According to MACE-MPA-0 (machine-learned potential), MnFe₇ in Cmmm, orthorhombic (remark: without LO-TO splitting) has a highest optical phonon frequency at Γ of 244 cm⁻¹.
According to SevenNet-0 (machine-learned potential), InKCs₂Cl₄ in Cm, monoclinic (remark: without LO-TO splitting) has a highest optical phonon frequency at Γ of 141 cm⁻¹.
At the vdW-DF-cx level, InAgS in Ima2, orthorhombic shows a DOS within ~0.4 eV of E_F of 0.244 states/eV per atom.
At the HSE12s level, a two-dimensional structure of Ge₂SeTe (uniaxial Δa/a_0 = +1.5%, with a the shortest lattice vector) (remark: doubtful) shows an electron affinity χ of 3.56 eV.
According to r²SCAN+rVV10, TiVPt2Se8 in P2/m has a mean bond length between the Ti site and its 6 nearest neighbours of 2.561 Å.
According to r2SCAN, anti-ThCr2Si2-type BiGd₂O₂ has a DOS within ~0.2 eV of E_F of 0.127 states/eV per atom, a near-E_F spin polarization of -3.21 % and a maximum local spin moment of 6.914 Bohr magnetons.
According to HSE06+BSE, Ga2SiGeO6 in P31m (at 9 GPa) has a real part of the complex refractive index at 589 nm with excitonic effects of 1.925.
At the r2SCAN level, Al₃PtRu₂ in Cmmm, orthorhombic shows a length of lattice vector a of 4.188 Å, a lattice parameter b of 12.60 Å, a cell parameter along the c axis of 3.064 Å, a mass per unit volume of 9.822 g/cm^3 and a mean distance to the closest neighbouring atom of 2.570 Å.
At the PBEsol level, Ni₂HfAs₂ in I4/mmm, tetragonal shows a heat of formation of -0.47 eV per atom.
According to HSE06+D3, C₆H₁₄N₂ in P2₁/c, monoclinic has a length of lattice vector a of 5.736 Å, a lattice parameter b of 10.79 Å, a cell parameter along the c axis of 5.474 Å, a mass per unit volume of 1.132 g/cm^3, a mean distance to the closest neighbouring atom of 1.128 Å and a lattice parameter β (conventional cell) of 98.66 degrees.
At the CHGNet 0.3.0 (machine-learned potential) level, MnTeS₂ in R3̄m, rhombohedral (biaxial ε_∥ = +1%, (0001) plane) shows an atomic volume of 19.6 A^3/atom.
According to HSE06, CuAgAl2S2Te2 in C2 (P1 order with 50% unlike pairs) has an energy per atom referenced to the P1-ordered phase with 67% unlike pairs of 20.45 meV/atom.